Computed values

| crystal | space group | case | theory | remark | result |
|---|---|---|---|---|---|
| alpha-TeO2 | P41212 | Cl on O's site | HSE06 hybrid DFT | - | dNN(Cl–Te) at q = +1 2.47 Å; Cl displacement from the ideal lattice site, charge state +1 0.29 Å; dNN(Cl–Te) at q = -1 2.56 Å; Cl displacement from the ideal lattice site, charge state -1 0.35 Å |
| rhombohedral Bi2Te3 | - | chlorine interstitial (Cl_i) | DD-RSH-CAM | this charge state isn't settled | dNN(Cl–Te) at q = +1 2.58 Å |